With DFT-PBEsol, we obtain for Lu$_3$Se$_2$SF$_3$ (R32) a lowest optical-branch frequency at the BZ center (negative for an imaginary mode) of 84.12 1/cm, an average electronic part of the relative permittivity of 6.593, a long-wavelength refractive index n$_∞$ averaged over polarisation directions of 2.568 and an optical anisotropy Δn (n$_e$ − n$_o$) of 0.017.
Calculations on Mg$_2$CaBN$_3$ (P6$_3$/mmc) (biaxially strained by -1% in the (0001) plane) with optB88-vdW yield a cell volume per atom of 14 Å³/atom.
With DFT-r2SCAN, we obtain for Sc$_6$Sb$_2$PS$_3$ (C2/m) a D(E) averaged from about 0.4 eV below to about 0.4 eV above E$_F$ of 0.413 states/eV per atom and a frequency of the highest optical mode at Γ in the computed cell of 314.5 1/cm.
Calculations on YGaAl2N4 (Pmm2) with r2SCAN+SOC yield a cell volume per atom of 12 Å³/atom.
Calculations on GaAsSiTe (P3m1) with evGW@r2SCAN yield a computed lowest direct band-gap energy E$_{dir}$ of 1.118 eV.
Calculations on Ti6CuRu2Zn3 (Cmmm) with r2SCAN+rVV10 yield a computed band gap of 0.0 eV.
With DFT-PBEsol, we obtain for Ge$_2$BiGaSe$_5$ (Cm) a m$_h$* (harmonic average over directions) of 0.343 mₑ.
Calculations on BaPt$_4$Cd (F$\bar{4}$3m) ((001)-plane biaxial strain: +2%, cell clamped out of plane) with r2SCAN+SOC yield a computed band gap of 0.0 eV.